Simulation summary

With BEEF-vdW, we obtain for Pd replacing Co (Pd_Co) in cubic Co2Al3Si (space group #227) (on 1 of 8 sublattice sites) a substitutional energy of 0.70 eV.